Simulation summary

When Mg2AlSi2N5 [P21] is calculated with HSE06 hybrid DFT, the computed band gap Eg is 5.53 eV.